Simulation summary

Si3Ge (P-4m2) with Te on 4.17% of the Si sites (1.5×10²¹ cm⁻³), ordered alloy, periodic array of neutral dopants, site beside 2 Si and 2 Ge, at the undoped r2SCAN lattice, site symmetry mm2, no spin-orbit coupling / LAK on r²SCAN geometries (remark: the same calculation in HSE06 missed its lab check; another form is close in energy, and other methods may prefer it) / theoretical change in the band gap on doping (between the host-like band edges) 0.010 eV
amorphous Si3N4 with 4.3 NH2 and 4.3 NH per nm², reaction N-H* + Zr(NMe2)4 → N-Zr(NMe2)3* + HNMe2 (Zr(NMe2)4 = tetrakis(dimethylamido)zirconium), 1.16 nm² cell / rev-vdW-DF2//r²SCAN+rVV10 (remark: not checked against measurements; includes a surface proton's move; its edge-sharing tetrahedra may be unusually reactive; one patch of a glass that a learned potential made; the slab has a lower form) / reaction energy (from the separated reactants to the adsorbed products) -0.79 eV / reaction energy (from the separated reactants to the separated products) -0.27 eV / reaction energy (from the separated reactants to the separated products, with the surface annealed) -0.92 eV / desorption energy of the gaseous product 0.53 eV
NiCl<sub>2</sub>(10-14) surface, top Ni atom (originally bonded to 5 Cl) carrying 1 H (the surface has 1 Cl fewer), A = 1.44 nm² per surface cell / r²SCAN+rVV10 (remark: a state may be metastable) / Bader charge of the Ni atom 1.06 e / outward displacement of the Ni atom -0.03 Å / length of the Ni atom's shortest bond to the surface 2.32 Å / number of the Ni atom's remaining bonds to the surface 4
Ru_Pt in free-standing monolayer 1T-PtSe<sub>2</sub> / dielectric-dependent range-separated hybrid r²SCAN (remark: such values missed their lab check) / transition level above valence band (+1/0) 0.28 eV / transition level below conduction band (+1/0) 2.20 eV / transition level relative to the vacuum level (+1/0) -6.17 eV / transition level above valence band (0/-1) 1.38 eV / transition level below conduction band (0/-1) 1.09 eV / transition level relative to the vacuum level (0/-1) -5.06 eV
neutral Cl atom interacting with a neutral Zn atom in vacuum, lowest electronic state found, unrestricted calculation / scalar-relativistic LDA (remark: unlike r2SCAN's) / net number of unpaired spins (0.45 Å apart) 1
thermal ALD cycle Mo(CH<sub>2</sub>CHCH<sub>2</sub>)<sub>4</sub>/purge/O<sub>2</sub>/purge/H<sub>2</sub>/purge for Mo growth on Mo(110), doses: 10 Pa for 2 s then 100 Pa for 10 s then 100 Pa for 10 s, with 5 s purges / a mean-field microkinetic model on RPBE//rev-vdW-DF2 (worse than guessing on published processes) (remark: this model missed its lab check; the precursor already loosens a ligand as it lands; the model has no sink for the precursor's carbon, so any that stays limits growth; saturation is unsure, as dense layers rebuild the surface; self-limited growth) / net Mo growth per cycle (400 °C) 0.92 atoms/nm²
one F atom replacing one O atom in amorphous In-Zn oxide (In:Zn atomic ratio 1:3), mean over sites, E<sub>F</sub> = E<sub>CBM</sub>, vs. ½F<sub>2</sub> and ½O<sub>2</sub> / r2SCAN (remark: a learned potential made the glass; not checked against measurements; some sites trap no further electrons) / formation energy (charge +1) -1.30 eV
bare Cu(111), reaction AlH3(NMe3) → AlH3* + NMe3* (AlH3(NMe3) = trihydrido(trimethylamine)aluminium), 0.88 nm² cell / optB88-vdW//r²SCAN+rVV10 (remark: r2SCAN+rVV10 missed its lab check on barriers; the saddle may be that of another motion) / activation barrier (from the adsorbed state) 0.69 eV / transition-state energy (relative to the separated reactants) -0.73 eV
lanthanum-doped wurtzite GaN (16.7% of cation sites), (0001) film, -2% biaxial strain, Ga<sub>40</sub>La<sub>8</sub>N<sub>48</sub> SQS cell, homogeneous polarization switching via the h-BN-like structure / r2SCAN (remark: not checked against measurements) / switching barrier 446.9 meV per formula unit / energy of the reversed state relative to the start, with the dopants left in place 11.3 meV per formula unit / spontaneous polarization (half the charge switched along c) 128.0 μC/cm²
perovskite modification of BaTiO<sub>3</sub>, coherent epitaxial (001) film on SrVO<sub>3</sub> substrate, space group P4mm, axes a<sub>pc</sub> ≤ b<sub>pc</sub> / PBEsol on r²SCAN+rVV10 geometries (remark: not checked against measurements) / mean Born effective charge of O along a -3.18 e / mean Born effective charge of O along b -3.18 e / mean Born effective charge of O along c -2.41 e
gas-phase reaction CH3OH → CH3 + OH / r²SCAN-D4//PBE0-D3(BJ) / reaction enthalpy at 298 K 356.9 kJ/mol
C54 TiSi2(001) / 4 atomic planes of bcc Mo(110) / C54 TiSi2(001) junction, bottom layer first, surface-cell ratio 4:11:4, strain ≤ 2.6%, close-packed rows twisted 13° at the lower interface and 13° at the upper, axes ordered a < b < c / r2SCAN (remark: an idealized interface) / interlayer spacing (between the Mo and the upper TiSi2) 2.23 Å / shortest Mo-Si distance (between the Mo and the upper TiSi2) 2.44 Å / shortest Mo-Ti distance (between the Mo and the upper TiSi2) 2.54 Å
the reaction CCHCHCHC* → CHCHCHC* + C* on Si-terminated Mo3Si(110) / harmonic transition-state theory on rev-vdW-DF2 (remark: this method missed its lab check on barriers; the barrier may be too low, as DFT didn't follow the whole path) / log10 of the forward rate constant in s⁻¹ (200 °C) -2.7 / log10 of the forward rate constant in s⁻¹ (300 °C) 0.1 / log10 of the forward rate constant in s⁻¹ (400 °C) 2.0 / log10 of the backward rate constant in s⁻¹ (300 °C, per site at unit coverages) 6.1
O-covered Ge(100) at 18.8 O atoms/nm², starting from the clean p(2×2) buckled-dimer surface, A = 1.28 nm² per surface cell / r²SCAN+rVV10 (remark: a rebuilt layer, which a real surface needn't reach) / mean Bader charge before the modification (lifted surface Ge bonded to 2 O of the added atoms) -0.06 e / mean Bader charge after the modification (lifted surface Ge bonded to 2 O of the added atoms) 1.40 e
hydroxylated m-ZrO<sub>2</sub>(-111) with 4.5 × 10¹⁴ bridging OH/cm², reaction Ru(PhEt)(Et-chd) → Ru(PhEt)* + Et-chd (Ru(PhEt)(Et-chd) = (1-ethyl-1,4-cyclohexadiene)(ethylbenzene)ruthenium), slab cell with a surface area of 1.33 nm² / ωB97M-V//r²SCAN+rVV10 (remark: r2SCAN+rVV10 missed its lab check on barriers; a lower path may exist; a structure isn't fully relaxed) / activation barrier (from the adsorbed state) 2.01 eV / transition-state energy (relative to the separated reactants) 0.78 eV
gaseous Ru(chd)(CO)3, name: tricarbonyl(1,3-cyclohexadiene)ruthenium / ωB97X-D3(BJ) / shortest Ru-C distance (center to ligand) 1.914 Å / longest Ru-C distance (center to ligand) 2.178 Å / smallest C-Ru-C angle 94 degrees / largest C-Ru-C angle 99 degrees / smallest C-Ru-chd angle 118 degrees / largest C-Ru-chd angle 121 degrees
hydroxylated m-HfO<sub>2</sub>(-111) slab with 2.3 singly coordinated and 2.3 bridge-bonded OH groups per nm² of surface, surface Hf atom (bonded to 6 O, and to S of the adsorbate; 1.8 Å below the adsorbate-free surface's top heavy atom) beside intact adsorbed PhSH, surface coverage 0.76 nm⁻² / r²SCAN+rVV10 / shortest bond length Hf-O 2.03 Å / longest bond length Hf-O 2.25 Å / bond length Hf-S (to the adsorbate) 2.89 Å
YAl3N4 in Cm, Co on Y's site, an ordered alloy / HSE06 (remark: less sure for a partly filled d or f shell; the host's gap may be too narrow; this method missed its lab check) / transition level above valence band (+1/0) 0.58 eV / transition level below conduction band (+1/0) 3.16 eV / transition level above valence band (0/-1) 1.94 eV / transition level below conduction band (0/-1) 1.80 eV
gas-phase dissociative ionization e⁻ + Cu(acac) → Cu⁺ + acac + 2 e⁻, acac: acetylacetonato / r²SCAN-D4//ωB97X-D3(BJ) (remark: not checked against measurements) / thermochemical threshold energy at 0 K 11.75 eV
Al<sub>2</sub>O<sub>3</sub> in non-crystalline form, one Ne atom, saddle-point configuration at one amorphous cell's Al6O6 ring bottleneck, nearest atom 0.68 Å from the center in the gas-free matrix, minimum penetrant–matrix distance Ne–O 2.17 Å / r²SCAN+rVV10 (remark: a learned potential made the glass; bonds of the glass change) / harmonic wavenumber of the guest with the glass held still (highest mode) 420 cm-1 / harmonic wavenumber of the guest with the glass held still (2nd highest mode) 260 cm-1
c-Si, Mg<sub>i</sub> defect, charge +2, Td symmetry, atom: the defect's Mg, with 10 Si as neighbours / HSE06 at r²SCAN's lattice / single-atom (Einstein) wavenumber (stiffest axis, with all other atoms held, 64-site cell, one k-point) 314 cm-1
wurtzite Al0.67Sc0.33N with Zn on 4.17% of the cation sites and O on 4.17% of the anion sites, stress-free, one quasi-random Al30Sc16Zn2N46O2 cell, single domain / PBEsol (remark: the same calculation in r2SCAN+rVV10 missed its lab check) / piezoelectric constant d33 38.5 pm/V / piezoelectric constant d31 -13.1 pm/V / piezoelectric constant d15 -2.5 pm/V / piezoelectric constant d33,f of a clamped film (along c) 18.33 pm/V
the reaction OH* → H* + O* on Ru(0001) precovered with 5.9 I per nm², 1.02 nm² cell / harmonic transition-state theory on optB88-vdW//rev-vdW-DF2 (remark: the same calculation in rev-vdW-DF2 missed its lab check on clean surfaces' barriers) / log10 of the forward rate constant in s⁻¹ (200 °C) -0.1 / log10 of the forward rate constant in s⁻¹ (300 °C) 2.1 / log10 of the forward rate constant in s⁻¹ (400 °C) 3.6 / log10 of the backward rate constant in s⁻¹ (300 °C, per site at unit coverages) 1.1
4H-SiC (P63mc) at a substitutional B doping level of 7.6×10²⁰/cm³ (1.56% of Si lattice sites), neutral dopant in a periodic supercell, hexagonal site with 4 C neighbors, undoped r2SCAN lattice parameters, 3m site symmetry, without SOC / TASK on r²SCAN geometries (remark: not checked against measurements; another form is close in energy, and other methods may prefer it) / band velocity relative to the undoped band's (corrected for the array's band folding, at the Fermi surface) 1 / spectral weight kept by the unfolded band (at the Fermi surface) 88 % / share of the band on B (at the Fermi surface) 1.3 % / share of the band on the replaced atom before doping (at the Fermi surface) 0.4 %